Computed values

When IrCoAl2 (space group P4/mmm) is calculated with r²SCAN, the lattice parameter along the a axis is 2.930 Å, the c-axis lattice parameter is 5.791 Å, the mass per unit volume is 10.19 g/cm3, the average nearest-neighbour interatomic distance is 2.503 Å, the minimum first-shell coordination distance d_min of Co is 2.476 Å and the maximum first-shell Co–neighbour separation r_max is 2.476 Å.